r2SCAN meta-GGA run on BaCaGaPt in Amm2 finished: Pt-site Vzz = 26.5 ×10²¹ V/m², quadrupole asymmetry parameter for platinum = 0.64
r2SCAN meta-GGA run on Ir2TiV in P4/mmm finished: Ir-site Vzz = 16.8 ×10²¹ V/m², quadrupole asymmetry parameter for iridium = 0.17, magnitude of the Ir quadrupole coupling constant = 331 MHz, highest zero-field quadrupole resonance frequency of the Ir nuclei = 166 MHz
r2SCAN+rVV10 run on K2Hg2CdSe4 in C2/m finished: Hg-site Vzz = 26.0 ×10²¹ V/m², quadrupole asymmetry parameter for mercury = 0.47
r2SCAN meta-GGA run on GeIrMg in Pnma finished: Ir-site Vzz = 7.74 ×10²¹ V/m², quadrupole asymmetry parameter for iridium = 0.66
r2SCAN+rVV10 run on Ba2NiRuSi2 in P-4m2 finished: Ba-site Vzz = -8.27 ×10²¹ V/m², quadrupole asymmetry parameter for barium = 0.12, magnitude of the Ba quadrupole coupling constant = 47.2 MHz, highest zero-field quadrupole resonance frequency of the Ba nuclei = 23.7 MHz, Ni-site Vzz = -0.69 ×10²¹ V/m²
r2SCAN meta-GGA run on Ge3IrLa2 in Pmm2 finished: Ir-site Vzz = 34.2 ×10²¹ V/m², quadrupole asymmetry parameter for iridium = 0.26, magnitude of the Ir quadrupole coupling constant = 674 MHz, highest zero-field quadrupole resonance frequency of the Ir nuclei = 341 MHz
r2SCAN meta-GGA run on AlAuCu2Sc4 in R-3m finished: Au-site Vzz = 2.01 ×10²¹ V/m², quadrupole asymmetry parameter for gold = 0.00
r2SCAN meta-GGA run on Al2La5Sn in I4/mcm finished: Al-site Vzz = -0.68 ×10²¹ V/m², quadrupole asymmetry parameter for aluminum = 0.92, magnitude of the Al quadrupole coupling constant = 2.40 MHz, highest zero-field quadrupole resonance frequency of the Al nuclei = 0.643 MHz